Simulation summary

| compound | symmetry | theory | magnetic moment per atom [μ_B/atom] | expt. |
|---|---|---|---|---|
| Rb2TlNpBr6 | P2_1/c, No. 14 | r2SCAN+U | 0.4 | - |
| CoTiWO6 | P-31c, No. 163 | r2SCAN+U | 0.0 | - |
| Ni5Pd5Pt2 | C2/m, No. 12 | r2SCAN | 0.6 | - |
| Ca6PtP2 | P-62m, No. 189 | r2SCAN+rVV10 | 0.1 | - |
| EuPt2InSi | P4/nmm | r2SCAN | 0.0 | - |
| La2CoZnTe | P4/mmm, No. 123 | r2SCAN+rVV10 | 0.0 | - |
| Ba4Mn3ZrO12 | R-3m, No. 166 | r2SCAN+U | 0.0 | - |
| HfCo12B6 | R-3m | r2SCAN | 0.5 | - |
| TlPbUCl6 | P-31c, No. 163 | r2SCAN+U | 0.3 | - |
| cubic Laves phase LuFe2 | - | r2SCAN | 1.2 | saturation moment per atom = 0.99 μB (C15) |
| BaLa5Cr5TiO18 | P3, No. 143 | r2SCAN+U | 0.0 | - |
| CaVF6 | C2/m, No. 12 | r2SCAN+U | 0.1 | - |
| NiFeTe | P-3m1, No. 164 | r2SCAN+rVV10 | 1.1 | - |
| MnFeCl5 | C2/c, No. 15 | r2SCAN+U+rVV10 | 0.0 | - |
| SrCaMnF6 | P312, No. 149 | r2SCAN+U | 0.6 | - |
| GdYAg2O4 | P-3m1, No. 164 | r2SCAN | 0.0 | - |
| SrLaO2(O2) | Cm, No. 8 | r2SCAN | 0.2 | - |
| Zr2IrAl3 | P63/mmc | r2SCAN | 0.2 | - |
| ZnMnTeSe | R3m | r2SCAN+rVV10 | 0.0 | - |
| Ca3Fe2Hf2SiO12 | I4_1/acd, No. 142 | r2SCAN+U | 0.0 | - |
| Cs2RbAuF6 | Fm-3m | r2SCAN | 0.0 | - |
| Cu3BrCl3 | P6_3/m, No. 176 | r2SCAN+rVV10 | 0.1 | - |
| HfZr2FeRh2Al3 | Amm2 | r2SCAN | 0.0 | - |
| Na4Co7(PO4)6 | Cm, No. 8 | r2SCAN+U | 0.0 | - |
| Cs2U2Te5 | Cmce, No. 64 | r2SCAN+rVV10 | 0.4 | - |
| Ba2BiUS6 | C2/m, No. 12 | r2SCAN+rVV10 | 0.0 | - |
| K2AcIrO6 | C2/m, No. 12 | r2SCAN | 0.0 | - |
| Cs3P2 | C2/c, No. 15 | r2SCAN+rVV10 | 0.2 | - |
| Ta2Co5AlB2 | P4/mbm, No. 127 | r2SCAN | 0.4 | - |
| Ba8Sb | I4/mmm, No. 139 | r2SCAN | 0.0 | - |
| Mn2PdO6 | C2/m, No. 12 | r2SCAN+U+rVV10 | 0.0 | - |
| RbIn2PuI6 | R3, No. 146 | r2SCAN+rVV10 | 0.0 | - |